{"formula": "the product complex of the gas-phase ligand exchange Ru(acac)2(CO)2 + BH3 → RuH(acac)(CO)2 + BH2OC(CH3)(CHC(CH3)(O))", "case": "singlet; acac: acetylacetonate", "xc": "ωB97X-V", "d(Ru–O) for the bond broken by the reaction [Å]": 3.53, "Mayer bond index of the Ru-O bond that the reaction cleaves": 0.00, "d(B–H) for the bond broken by the reaction [Å]": 4.65, "Mayer bond index of the B-H bond that the reaction cleaves": 0.02, "Ru-H internuclear distance for the bond formed in going from reactants to products [Å]": 1.57, "Ru–H Mayer BO (bond made in the reaction)": 0.92}